Calculations on Ti3VN4 [Cmmm] (-2.25% biaxial strain in the (001) plane) with PET-OMAD-S (machine-learned potential) yield a volume of 8.8 Å3/atom.